DFT results

monoclinic HfO2(-111) hydroxylated to 2.3 bridged and 2.3 terminal OH groups/nm², Ta atom (in C8H24N4Ta; bonded to 4 N, and to 2 O of the surface) of the adsorbed product of the step O-H* + Ta(NMe2)5 → O-Ta(NMe2)4* + HNMe2, areal coverage of 0.76 per square nanometer by r²SCAN+rVV10 (remark: the product may have lower forms) => shortest Ta–N bond length 1.99 Å, maximum Ta–N bond length 2.29 Å, shortest adsorbate–surface Ta–O distance 1.97 Å, longest Ta–O(surf) bond length 2.21 Å, vertical offset Δz from the highest non-H atom of the pre-adsorption surface 1.2 Å